Crystal, Symmetry, Functional, net magnetic moment μ [μ_B/atom]
Cs2K2PdTe2Cl2, Pbam, r²SCAN+rVV10, 0.00
Cs2La2Ti3O10, I4/mmm, r²SCAN+U+rVV10, 0.00
Al₃MgLiSi₉O₂₄, "R3, no. 146", r²SCAN, 0.00
Li4HgCdSn2S8, Pm, r²SCAN+rVV10, 0.00
Cs2CaCl4, Pnma, r²SCAN, 0.00
Hf₂Sc₂N₃F₂, "R-3m, no. 166", r²SCAN, 0.00
zinc-blende CdS, F-43m, r²SCAN, 0.00
MoHg7As6P6O, P1, r²SCAN+rVV10, 0.00